Mg$_2$Ge$_2$P$_3$As (C2, monoclinic); HSE06; maximum zone-centre phonon frequency ω$_{max}$ of the modelled cell: 386.8 cm⁻¹
Li$_2$ZrGeN$_2$O$_2$ (Pmm2, orthorhombic); r2SCAN; maximum zone-centre phonon frequency ω$_{max}$ of the modelled cell: 703.9 cm⁻¹
Ga$_2$S$_2$Se (I4$_1$md, tetragonal); r2SCAN; maximum zone-centre phonon frequency ω$_{max}$ of the modelled cell: 394.8 cm⁻¹
Mg$_2$CdSe$_3$ (Cc, monoclinic); r2SCAN; maximum zone-centre phonon frequency ω$_{max}$ of the modelled cell: 297.8 cm⁻¹
BaMg2Se2S (Imm2); PBEsol; maximum zone-centre phonon frequency ω$_{max}$ of the modelled cell: 304.7 cm⁻¹; mixing energy relative to BaMg$_2$S$_3$ and BaMg$_2$Se$_3$ in the Immm structure: 0.714 meV per atom
Zn3HgS4 (Amm2); PBEsol; maximum zone-centre phonon frequency ω$_{max}$ of the modelled cell: 341.5 cm⁻¹; mixing energy relative to ZnS and HgS in the P42/mnm structure: 21.92 meV per atom
Au$_4$Pb$_4$Bi$_3$Sb (P$\bar{4}$3m, cubic); HSE06; maximum zone-centre phonon frequency ω$_{max}$ of the modelled cell: 109.5 cm⁻¹; mixing energy relative to AuPbSb and AuPbBi in the F$\bar{4}$3m structure: -0.472 meV per atom
MgCdAl4O8 (F-43m); r2SCAN; maximum zone-centre phonon frequency ω$_{max}$ of the modelled cell: 835.8 cm⁻¹; mixing energy relative to CdAl$_2$O$_4$ and MgAl$_2$O$_4$ in the Fd$\bar{3}$m structure: 16.61 meV per atom
Zr3Se2SH3Cl3 (Cm); r2SCAN+D3(BJ); maximum zone-centre phonon frequency ω$_{max}$ of the modelled cell: 1342 cm⁻¹; mixing energy relative to ZrSHCl and ZrSeHCl in the R3m structure: 0.231 meV per atom
AgTlInAlF$_6$ (F$\bar{4}$3m, cubic); PBEsol; maximum zone-centre phonon frequency ω$_{max}$ of the modelled cell: 559.7 cm⁻¹
Pb$_4$CdTe$_3$Se$_2$ (C2/m, monoclinic); r2SCAN; maximum zone-centre phonon frequency ω$_{max}$ of the modelled cell: 132.9 cm⁻¹
NaGeH$_3$ (germylsodium) (P2$_1$/m, monoclinic); r2SCAN; maximum zone-centre phonon frequency ω$_{max}$ of the modelled cell: 1824 cm⁻¹
Sb$_8$Te$_5$S$_7$ (Pm, monoclinic); PET-OMat-S+D3(BJ) (machine-learned potential); maximum zone-centre phonon frequency ω$_{max}$ of the modelled cell: 297.7 cm⁻¹; mixing energy relative to Sb$_2$S$_3$ and Sb$_2$Te$_3$ in the Pnma structure: 42.45 meV per atom
PoSe$_2$ (C2/m, monoclinic); r2SCAN+D3(BJ); maximum zone-centre phonon frequency ω$_{max}$ of the modelled cell: 209.4 cm⁻¹
SrAgGa$_3$ (Fmm2, orthorhombic); MACE-MPA-0 (machine-learned potential); maximum zone-centre phonon frequency ω$_{max}$ of the modelled cell: 181.7 cm⁻¹
YScSbAsO$_8$ (I$\bar{4}$m2, tetragonal); HSE06; maximum zone-centre phonon frequency ω$_{max}$ of the modelled cell: 918.2 cm⁻¹; mixing energy relative to YScAs$_2$O$_8$ and YScSb$_2$O$_8$ in the I$\bar{4}$m2 structure: -10.65 meV per atom
Fr$_2$BiP$_2$ (Fmmm, orthorhombic); PBEsol; maximum zone-centre phonon frequency ω$_{max}$ of the modelled cell: 479.8 cm⁻¹
InP (P63/mmc); GFN1-xTB (tight binding); maximum zone-centre phonon frequency ω$_{max}$ of the modelled cell: 275.0 cm⁻¹
KRbGeAs$_2$ (Ima2, orthorhombic); HSE06; maximum zone-centre phonon frequency ω$_{max}$ of the modelled cell: 277.6 cm⁻¹; mixing energy relative to Rb$_2$GeAs$_2$ and K$_2$GeAs$_2$ in the Ibam structure: 2.902 meV per atom
NiGe2 (Fm-3m); PBEsol; maximum zone-centre phonon frequency ω$_{max}$ of the modelled cell: 238.7 cm⁻¹
Cs2Mg2Au2SeS3 (Cm); r2SCAN; maximum zone-centre phonon frequency ω$_{max}$ of the modelled cell: 369.9 cm⁻¹; mixing energy relative to CsMgAuS$_2$ and CsMgAuSe$_2$ in the Cmme structure: 1.610 meV per atom
KVBrCl$_5$ (Imm2, orthorhombic); PBEsol; maximum zone-centre phonon frequency ω$_{max}$ of the modelled cell: 361.6 cm⁻¹
Sc$_3$Al$_3$PNO$_6$ (Cm, monoclinic); MACE-MPA-0 (machine-learned potential); maximum zone-centre phonon frequency ω$_{max}$ of the modelled cell: 626.4 cm⁻¹
Mg$_2$Zn$_2$Se$_3$S (C2, monoclinic); r2SCAN; maximum zone-centre phonon frequency ω$_{max}$ of the modelled cell: 329.3 cm⁻¹; mixing energy relative to MgZnSe$_2$ and MgZnS$_2$ in the I$\bar{4}$2d structure: 4.078 meV per atom